Within harmonic transition-state theory on rev-vdW-DF2, the reaction CH3C* → CH3* + C* on Al/Cu-terminated η2-CuAl(001) (axes b < c < a) (remark: this method missed its lab check on barriers) is found to have a log10 of the rate constant of the forward reaction in s⁻¹ at 200 °C of -5.8, a log10 of the rate constant of the forward reaction in s⁻¹ at 300 °C of -2.5, a log10 of the rate constant of the forward reaction in s⁻¹ at 400 °C of -0.2 and a log10 of the reverse rate coefficient in s⁻¹ per surface site at 300 °C, for unit coverages of the reacting species of -1.3. the reaction Ru(C6H6)(tmm)* → Ru(tmm)* + C6H6* on Ru(0001) precovered with 10.1 O per nm² (1.59 nm² cell, tmm: trimethylenemethane) was studied in RPBE//rev-vdW-DF2 (remark: the path may rise further; only an estimate, as no saddle converged; the reactant is unbound in this method, so this means little), where its transition-state energy relative to the adsorbed reactant equals 0.46 eV. an additional zinc atom in the amorphous La2O3 matrix (charge +2, mean over cells' lowest sites) was studied in DFT-r2SCAN (remark: a learned potential made the glass), where its net atomic charge of Zn from Bader analysis equals 1.20 e and its total magnetisation equals 0.0 Bohr magnetons. The etch step *TaF4 + *F → TaF5(g) (the Ta is an adatom, and takes F from the terrace) on Ta(110) with 0.8 F/nm² on the terrace (1.23 nm² cell) was studied in r2SCAN+rVV10 (remark: not checked against measurements), where its reaction energy with the product kept adsorbed in its lowest-energy geometry found equals 1.15 eV. The etch step (*Ge)GeH2(OH) + HF(g) + H2O(g) → *GeH + GeH2F(OH)(g) + H2O(g) (HF breaking the last Ge-Ge back bond, with H2O as the proton's relay) on Ge(111), with one H on each top Ge atom (1.25 nm² cell) was studied in HSE06-D3(BJ)//r2SCAN+rVV10 (remark: its k-points omit Γ, so the gap may be too wide), where its theoretical E_gap (thin slab, incl. surface states, before reaction) equals 1.82 eV, its highest occupied level of the slab relative to the vacuum level before reaction equals -5.07 eV, its slab LUMO energy vs. vacuum before the reaction step equals -3.25 eV, its theoretical electronic gap of the thin product slab (surface states included, no gas-phase products present) equals 1.82 eV, its slab HOMO energy vs. vacuum after reaction, with any gas-phase product removed equals -4.87 eV and its E_LUMO − E_vac of the slab (after the step, any gaseous product desorbed) equals -3.05 eV. Within DFT-PBEsol, the band of the antisymmetric B-Cl stretch of Cl bonded to B (mixed with the skeletal bend at B bonded to two Cl and O; one mode per cell) at the reacting site after the step O-H* + BCl3 → O-BCl2* + HCl on α-cristobalite SiO2(101) slab bearing 4.9 single silanols (≡Si-OH) per square nanometer of surface (1.6 nm² cell) (remark: the product may have lower forms) is found to have an average length of the stretching bonds of 1.757 angstrom. Within r2SCAN+rVV10, a threefold-coordinated Ge with two Si and one Ge neighbours and an unpaired dangling bond, near SiO2 on relaxed Si0.25Ge0.75(001) (0.9 Å into the Si0.25Ge0.75 from interface 1, total charge 0, reaction: Ge-H + H2O → Ge-OH + H2) (remark: one path at one site in one model; an end point may not be fully relaxed; the products have a lower arrangement; not checked against measurements) is found to have a product-state energy referenced to the isolated neutral passivated defect and gaseous H2O of 0.44 eV. H3PO4-assisted water cleavage of the B–N bond, BN cluster model B(NH2)2-NHB(NH2)2, aqueous (3 further explicit waters, etchant at 1 mol/L, a second alternative to the lowest path found, associative path) was studied in r2SCAN-D4/SMD//B3LYP-D4 (remark: this method missed its lab check), where its activation free energy at 25 °C (largest rise from the reactants or any earlier minimum) equals 58.6 kJ/mol. The reaction Al* + 3 F* + 3 CF3COOH(g) → Al vacancy + Al(CF3COO)3(g) + 3 HF(g) at a top Al atom (originally bonded to 5 F) on α-AlF3(01-12) at its fivefold site (1.92 nm² cell) was studied in rev-vdW-DF2//r2SCAN+rVV10 (remark: r2SCAN+rVV10 missed its lab check on which materials etch), where its overall reaction energy, normalised to the number of atoms removed equals 4.88 eV. An ordered monolayer of the carboxylic acid C9H18O2 (R-COOH → RCOO* + H*, R = octyl, H* on a surface anion) on bare anatase TiO2(101) (3.45 molecules per nm², 2 per cell) was studied in r2SCAN+rVV10 on rev-vdW-DF2 geometries (remark: this kind of calculation missed its lab check; such changes were mostly too negative), where its surface-dipole contribution to the work function change on coating (vacuum-level step, no band bending) equals -1.22 eV. Within DFT-HSE06, Pt_Zn in wurtzite zinc oxide [P63mc] (charge -1, spin 1/2, about Cs symmetry, nucleus: O with 4 Zn at 1.94 to 1.99 Å, 3.18 Å from the atom with the most spin) is found to have a ¹⁷O principal hyperfine coupling constant (smallest in magnitude) of -12.5 MHz, a ¹⁷O A-tensor eigenvalue of intermediate magnitude of -12.9 MHz, a principal component of A(¹⁷O) with the largest absolute value of -18.5 MHz and an A_iso^core(¹⁷O) of 1.05 MHz. An O atom (bonded to 2 In and 1 Ga; to 3 In and 1 Ga without the defect; 2.55 Å from the defect) at interstitial H (charge -1; as H on metal; nearest metals In at 1.8 Å, In at 2.0 Å, Ga at 2.9 Å, In at 3.1 Å and In at 3.3 Å) in amorphous ternary oxide containing indium and gallium in a mole ratio of 3 to 1 was studied in DFT-r2SCAN (remark: such values missed their lab check; a learned potential made the glass; usually not the lowest form at this charge), where its ¹⁷O QCC (C_Q) equals -2.93 MHz and its quadrupole asymmetry parameter η equals 0.55. Within DFT-r2SCAN, an O atom (bonded to 4 Zn; 3.48 Å from the defect) at interstitial H (charge -1; as a hydroxyl; nearest metals Zn at 2.4 Å, Zn at 2.5 Å, Zn at 2.7 Å, Zn at 2.8 Å and Zn at 2.8 Å) in amorphous ternary oxide containing indium and zinc in a mole ratio of 1 to 5 (remark: not checked against measurements; a learned potential made the glass; it may ionize in a larger cell; metals trap two of the electrons, and in HSE06 such forms are almost never as stable as charge +1; without the cell's charged background, about 0.2 eV higher per unit of positive charge; with the core hole its sign may differ) is found to have an initial-state O 1s core-level shift (CLS) from the mean O binding energy in the defect-free film of 0.02 eV and a defect-induced initial-state shift in the O 1s binding energy of the same atom of -0.01 eV. Within DFT-HSE06, the La_Zr–V_O pair in m-zirconia (charge 0, spin 1/2, on the O site with 3 Zr at a mean 2.09 Å, about C1 symmetry) is found to have a total spin population on the La atoms of 0.19 electrons, a total spin population on the O atoms of 0.29 electrons and a total spin population on the Zr atoms of 0.52 electrons. A Ga atom (bonded to 4 O; 2.73 Å from the defect) at interstitial H (charge -1; as a hydroxyl; nearest metals In at 2.4 Å, Ga at 2.5 Å, Ga at 2.7 Å, In at 2.8 Å and In at 2.8 Å) in amorphous In-Ga-Zn oxide (In:Ga:Zn = 1:4:1) was studied in LAK on r2SCAN geometries (remark: such values missed their lab check; a learned potential made the glass; metals trap two of the electrons, and in HSE06 such forms are almost never as stable as charge +1; includes a lasting rearrangement of the glass), where its ⁷¹Ga quadrupole coupling C_Q (eQV_zz/h) equals -8.5 MHz. Within r2SCAN on HSE06 geometries, P substituting for C paired with vanadium substituting for Si in 4H-silicon carbide (4H polytype, charge +1, spin 1/2, on the quasi-cubic site of C and the quasi-cubic site of Si, about Cs symmetry, nucleus: Si with 4 C at 1.86 to 1.93 Å, 2.69 Å from the atom with the most spin, mean of 2 alike) (remark: the isotropic part lacks core polarization) is found to have an A_iso(²⁹Si) of -28.9 MHz and a ²⁹Si dipolar hyperfine coupling T (A∥ = a_iso + 2T) of -1.30 MHz.